First-principles data

r²SCAN with semicore states run on low-density amorphous InGaZnO4 (5.53 g/cm³), O atom (bonded to 2 In and 1 Ga at 1.81 to 2.11 Å), pristine structure from quench run 3 (remark: such values missed their lab check; a learned potential made the glass) finished: quadrupole coupling C_Q of ¹⁷O = 3.63 MHz